## neutral Cs atom interacting with a neutral Hf atom in vacuum, lowest electronic state found, positive if the Hf end is positive
scalar-relativistic r2SCAN results
electric dipole moment μ(r = 2.6 Å): -6.44 D
electric dipole moment μ(r = 2.8 Å): -6.90 D
electric dipole moment μ(r = 3 Å): -7.27 D

## gaseous VO(OiPr), name: isopropoxooxovanadium
ωB97M-V without VV10//ωB97X-D3(BJ) results
μ: 3.15 D

## gaseous AlH2(hfac), hfac: hexafluoroacetylacetonate
ωB97X-D3(BJ) results
dipole moment μ: 2.13 D

## gaseous AlCl2(hfac), hfac: hexafluoroacetylacetonato
PBE0-D3(BJ) results
electric dipole moment: 3.84 D
HOMO level: -8.93 eV
theoretical HOMO–LUMO gap: 4.91 eV
E_ZPVE: 189.2 kJ/mol
standard-state entropy at 298 K: 530 J/(mol K)
wavenumber of the strongest IR-active mode in the harmonic approximation: 1253 cm-1

## gaseous Ru(SiH2Cl)(tmm)Cl(CO)2, tmm: trimethylenemethane
ωB97X-D3(BJ) results
dipole moment μ: 5.44 D

## gaseous [InEt3]2
PBE0-D3(BJ) results
electric dipole moment: 0.11 D
HOMO level: -6.33 eV
theoretical HOMO–LUMO gap: 5.92 eV
E_ZPVE: 1017.8 kJ/mol
standard-state entropy at 298 K: 707 J/(mol K)
wavenumber of the strongest IR-active mode in the harmonic approximation: 3026 cm-1

## neutral Ca atom interacting with a neutral Mo atom in vacuum, lowest electronic state found, positive if the Mo end is positive
scalar-relativistic r2SCAN results
electric dipole moment μ(r = 0.6 Å): 1.66 D
electric dipole moment μ(r = 0.7 Å): 2.06 D
electric dipole moment μ(r = 0.8 Å): 2.79 D
electric dipole moment μ(r = 0.9 Å): 2.01 D
electric dipole moment μ(r = 1 Å): 0.89 D
electric dipole moment μ(r = 1.1 Å): 0.78 D

## gaseous Hf(NHSi(NH2)3)(CH3)Cp2
ωB97X-D3(BJ) results
dipole moment μ: 0.94 D

## gaseous HfF3
PBE0-D3(BJ) results
dipole moment μ: 0.00 D
HOMO energy: -6.08 eV
theoretical HOMO-LUMO gap: 3.48 eV
zero-point energy, E_ZPE: 14.0 kJ/mol
Sm° (T = 298 K): 318 J/(mol K)

## an isolated pair of neutral Mn and Y atoms, lowest electronic state found, positive if the Y end is positive
scalar-relativistic r2SCAN results
electric dipole moment μ(r = 1.2 Å): 0.17 D
electric dipole moment μ(r = 1.3 Å): 0.43 D
electric dipole moment μ(r = 1.4 Å): 0.79 D
electric dipole moment μ(r = 1.5 Å): 2.93 D
electric dipole moment μ(r = 1.6 Å): 2.93 D
electric dipole moment μ(r = 1.8 Å): 0.87 D

## gaseous SiFBr2I, name: dibromofluoroiodosilane
ωB97M-V without VV10//ωB97X-D3(BJ) results
μ: 0.83 D

## gaseous Zr(OSiMe3)4
PBE0-D3(BJ) results
electric dipole moment: 0.59 D
HOMO level: -7.83 eV
theoretical HOMO–LUMO gap: 7.35 eV
E_ZPVE: 1207.9 kJ/mol
standard-state entropy at 298 K: 981 J/(mol K)
wavenumber of the strongest IR-active mode in the harmonic approximation: 947 cm-1

## gaseous TaCl5, name: tantalum pentachloride
ωB97M-V without VV10//ωB97X-D3(BJ) results
μ: 0.00 D

## gaseous Hf(OOSi(OSiH3)3)CpCl2
ωB97X-D3(BJ) results
dipole moment μ: 3.44 D

## neutral In atom interacting with a neutral Ta atom in vacuum, lowest electronic state found, positive if the Ta end is positive
scalar-relativistic r2SCAN results
electric dipole moment μ(r = 0.4 Å): -0.10 D
electric dipole moment μ(r = 0.45 Å): 1.75 D
electric dipole moment μ(r = 0.5 Å): 3.42 D
electric dipole moment μ(r = 0.6 Å): 4.39 D
electric dipole moment μ(r = 0.7 Å): 4.23 D
electric dipole moment μ(r = 0.8 Å): 3.55 D

## an isolated pair of neutral Pd and Re atoms, lowest electronic state found, positive if the Re end is positive
scalar-relativistic r2SCAN results
electric dipole moment μ(r = 1.5 Å): -0.29 D
electric dipole moment μ(r = 1.6 Å): 0.71 D
electric dipole moment μ(r = 1.8 Å): 0.89 D
electric dipole moment μ(r = 2 Å): 0.45 D
electric dipole moment μ(r = 2.2 Å): 0.17 D

## neutral Ar atom interacting with a neutral Zr atom in vacuum, lowest electronic state found, positive if the Zr end is positive
scalar-relativistic r2SCAN results
electric dipole moment μ(r = 0.25 Å): 1.86 D
electric dipole moment μ(r = 0.3 Å): 1.71 D
electric dipole moment μ(r = 0.35 Å): 0.99 D
electric dipole moment μ(r = 0.4 Å): -1.37 D
electric dipole moment μ(r = 0.45 Å): -1.53 D
electric dipole moment μ(r = 0.5 Å): -1.52 D

## gaseous Ba(dmae)2, dmae: 2-dimethylaminoethoxo
PBE0-D3(BJ) results
electric dipole moment: 4.60 D
HOMO level: -5.62 eV
theoretical HOMO–LUMO gap: 4.86 eV
E_ZPVE: 750.8 kJ/mol
standard-state entropy at 298 K: 548 J/(mol K)
wavenumber of the strongest IR-active mode in the harmonic approximation: 2968 cm-1

## gaseous Zr(NMe2)4, name: tetrakis(dimethylamido)zirconium (TDMAZ)
ωB97M-V without VV10//ωB97X-D3(BJ) results
μ: 0.01 D

## gaseous In(SiCl3)(CH3)2
ωB97X-D3(BJ) results
dipole moment μ: 3.36 D

## gaseous RhH(CH2CHCH2)(NH2)(CO)2
ωB97X-D3(BJ) results
remark: a species has a lower, rearranged form
dipole moment μ: 1.78 D

## neutral Ar atom interacting with a neutral Cd atom in vacuum, lowest electronic state found, positive if the Cd end is positive
scalar-relativistic r2SCAN results
electric dipole moment μ(r = 0.25 Å): -0.36 D
electric dipole moment μ(r = 0.3 Å): -1.59 D
electric dipole moment μ(r = 0.35 Å): -2.28 D
electric dipole moment μ(r = 0.4 Å): -3.90 D
electric dipole moment μ(r = 0.5 Å): -3.01 D
electric dipole moment μ(r = 0.6 Å): -3.28 D

## gaseous Cu(C10H11O2)2 (C10H11O2 has SMILES CC(C)c1cccc([O-])c(=O)c1), from the crystal with space group P21/c, 2 formula units per primitive cell
rev-vdW-DF2 results
dipole moment μ: 0.00 D
⟨Cu–O⟩: 1.925 angstrom

## gaseous Mo(CO)(NH3), name: ammine(carbonyl)molybdenum
ωB97M-V without VV10//ωB97X-D3(BJ) results
μ: 8.12 D